First-principles data

Within DFT-PBEsol, HfCoNiSi<sub>3</sub> in No. 160 (pressure: 6 GPa) (remark: without LO-TO splitting) is found to have a highest zone-center phonon of 367 cm-1. GeSn<sub>8</sub>C in No. 160 was studied in MACE-MPA-0 (machine-learned potential), where its elastic constant C44 equals 10.02 GPa, its Poisson's ratio (Hill average) equals 0.366, its Vickers hardness (empirical estimate) equals 1.850 GPa, its longitudinal speed of sound in a polycrystal equals 3.203 km/s, its transverse speed of sound in a polycrystal equals 1.471 km/s and its elastic Debye temperature equals 158.2 K. Cd<sub>5</sub>S<sub>3</sub>SeTe in No. 160 was studied in DFT-PBEsol (remark: without LO-TO splitting), where its highest zone-center phonon equals 288 cm-1. PtAg5 in P4/mmm was studied in DFT-r2SCAN, where its resistivity at 300 K equals 2.9 μΩ cm. TaS in No. 187 was studied in PET-OMAD-S (machine-learned potential), where its formation energy equals -0.86 eV/atom. Ir<sub>2</sub>InPb in No. 123 was studied in DFT-HSE06, where its bulk modulus equals 176 GPa. Pb<sub>3</sub>Sn<sub>2</sub>SeTe<sub>4</sub> in No. 107 was studied in optB88-vdW (remark: doubtful: it includes the strain energy of another functional's geometry), where its formation energy equals -0.40 eV/atom. Within PBEsol+DMFT, CaMnBr<sub>4</sub>Cl<sub>2</sub> in No. 5 is found to have a theoretical band gap of 1.19 eV.